First-principles data

Task: estimate the r2SCAN result for ZnCu2Si2 (C2/m, monoclinic) (-1% (001) biaxial strain).
Answer: density of states within about 0.2 eV of the Fermi energy 0.274 states/eV per atom and average in-plane stress (tensile positive) -1.389 GPa